First-principles data

Compound	Space group	System	Functional	Result
Ti6Ge2Pt	P-62m	on the lattice of Ti6Ge2Si	PET-MAD-S 1.6 (machine-learned potential)	Hill-averaged shear modulus GH 55.74 GPa; Young's modulus E in the Hill approximation 147.7 GPa; elastic stiffness coefficient c11 239.5 GPa; elastic stiffness coefficient c12 123.7 GPa; elastic stiffness coefficient c13 117.5 GPa; elastic stiffness coefficient c33 138.7 GPa
CaZnSb2	I4/mmm	-	PBEsol	Hill-averaged shear modulus GH 25.81 GPa; Young's modulus E in the Hill approximation 65.08 GPa; elastic stiffness coefficient c11 101.8 GPa; elastic stiffness coefficient c12 43.16 GPa; elastic stiffness coefficient c13 23.90 GPa; elastic stiffness coefficient c33 52.49 GPa
ZnPbMg2Te4	Cm, monoclinic	-	PET-OMAD-S (machine-learned potential)	Hill-averaged shear modulus GH 9.12 GPa; Young's modulus E in the Hill approximation 24.36 GPa; isotropic Poisson ratio (VRH) 0.335; vL (polycrystal) 2.625 km s⁻¹; polycrystalline transverse sound velocity 1.307 km s⁻¹; θD from elastic constants 137.1 K
CrInO2	C2/m, monoclinic	-	PET-OMat-S (machine-learned potential)	Hill-averaged shear modulus GH 66.66 GPa; Young's modulus E in the Hill approximation 170.9 GPa; isotropic Poisson ratio (VRH) 0.282; vL (polycrystal) 5.959 km s⁻¹; polycrystalline transverse sound velocity 3.286 km s⁻¹; θD from elastic constants 459.4 K
CrHf4CN4	I4mm, tetragonal	-	SevenNet-l3i5 (machine-learned potential)	Hill-averaged shear modulus GH 115.3 GPa; Young's modulus E in the Hill approximation 301.1 GPa; elastic stiffness coefficient c11 396.4 GPa; elastic stiffness coefficient c12 198.6 GPa; elastic stiffness coefficient c13 162.4 GPa; elastic stiffness coefficient c33 489.9 GPa
SnCaS3	Cmcm, orthorhombic	on the lattice of SrSnS3	r2SCAN	Hill-averaged shear modulus GH 26.87 GPa; Young's modulus E in the Hill approximation 67.30 GPa; isotropic Poisson ratio (VRH) 0.253; vL (polycrystal) 4.707 km s⁻¹; polycrystalline transverse sound velocity 2.708 km s⁻¹
V2Mn3Au	P63/mmc	on the lattice of Nb2Mn3Au	MACE-MPA-0 (machine-learned potential)	Hill-averaged shear modulus GH 29.77 GPa; Young's modulus E in the Hill approximation 77.24 GPa; elastic stiffness coefficient c11 99.90 GPa; elastic stiffness coefficient c12 41.36 GPa; elastic stiffness coefficient c13 38.19 GPa; elastic stiffness coefficient c33 142.3 GPa
A15 Mo3Ge	-	-	HSE06	Hill-averaged shear modulus GH 139.5 GPa; Young's modulus E in the Hill approximation 356.6 GPa; elastic stiffness coefficient c11 492.9 GPa; elastic stiffness coefficient c12 154.9 GPa; elastic stiffness coefficient c44 122.7 GPa; isotropic Poisson ratio (VRH) 0.278